hybrid DFT (HSE06) gives tetragonal Pt4Ni3Sn(100) in No. 139 (film 9.7 angstroms in thickness) (remark: doubtful: the cells may be in different spin or electronic states, so their differences needn't come from the stated change) a net magnetic moment of 0.48 μB/atom.

DFT (LDA) predicts that the (100) surface of WRhNi6 in I4/mmm (9.1 Å film) has a net magnetic moment of 0.01 μB/atom.

r²SCAN+rVV10 predicts that cubic NaMoF6(001) in No. 225 (film 8.4 angstroms in thickness) has a net magnetic moment of 0.12 μB/atom.

DFT-PBEsol gives a (110) thin film of VRu (thickness ~8 Å, Cu replacing the outermost Ru atoms) a net magnetic moment of 0.60 μB/atom.

DFT (r2SCAN) gives Heusler TiCo2Al(110) in No. 225 (film 6.1 angstroms in thickness) a net magnetic moment of 0.38 μB/atom.

HISS predicts that orthorhombic Sc2Mn2SiGe in No. 31 (remark: not the ground state) has a net magnetic moment of 1.29 μB/atom.

r²SCAN+D3(BJ) predicts that monoclinic HfVS2Se2 in No. 12 has a net magnetic moment of 0.17 μB/atom.

PBEsol+SOC predicts that tetragonal MnFe2CoPt2(110) in No. 99 (film 3.7 angstroms in thickness) has a net magnetic moment of 2.04 μB/atom.

AM05 predicts that tetragonal Co2NiAg(110) in No. 99 (film 7.3 angstroms in thickness) has a net magnetic moment of 1.01 μB/atom.

WC predicts that tetragonal Ta2WMn(110) in No. 123 (film 4.4 angstroms in thickness) has a net magnetic moment of 0.36 μB/atom.

HSE03 gives the (110) surface of Nb5Cr4Fe in P4/mmm (8.6 Å film) a net magnetic moment of 0.76 μB/atom.

DFT (r2SCAN) gives monoclinic Pt4CoNiCu8 in No. 10 a net magnetic moment of 0.17 μB/atom.

SOGGA gives the (11-20) surface of Ru3Rh3Co in R3m (5.3 Å film) a net magnetic moment of 0.40 μB/atom.

DFT-PBEsol gives FeCo5 in P4/mmm a net magnetic moment of 1.75 μB/atom.

DFT (r2SCAN) predicts that tetragonal KNaGdTaO5(100) in No. 129 (film 11.3 angstroms in thickness) has a net magnetic moment of 0.78 μB/atom.

BEEF-vdW gives monoclinic Fe3Co2Pt4(001) in No. 12 (film 15.0 angstroms in thickness) a net magnetic moment of 1.56 μB/atom.

DFT (r2SCAN) gives Mn2Ni4Au2N in I4/mmm (remark: not the ground state) a net magnetic moment of 1.00 μB/atom.

r²SCAN+rVV10 predicts that rhombohedral Ti4Ir2Co(10-11) in No. 166 (film 10.9 angstroms in thickness) (remark: doubtful: the run may have ended in a false, metastable or unconverged electronic or spin state) has a net magnetic moment of 0.24 μB/atom.

DFT-PBEsol gives rhombohedral Co2AgCu in No. 160 a net magnetic moment of 0.82 μB/atom.

BEEF-vdW gives orthorhombic Fe3PtPd2 in No. 47 a net magnetic moment of 1.63 μB/atom.

DFT (LDA) gives the (110) surface of ZrNbMn2 in Fm-3m (8.7 Å film) (remark: doubtful: the result may owe much to the strain of another method's geometry) a net magnetic moment of 0.81 μB/atom.

DFT (r2SCAN) gives monoclinic VCo3Ni2 in No. 12 (remark: doubtful) a net magnetic moment of 0.69 μB/atom.

r²SCAN+rVV10 predicts that tetragonal MnCoPd2Ni8 in No. 107 has a net magnetic moment of 0.99 μB/atom.

DFT-PBEsol predicts that L12 Fe3Ni(111) in No. 221 (film 4.0 angstroms in thickness) has a net magnetic moment of 2.22 μB/atom.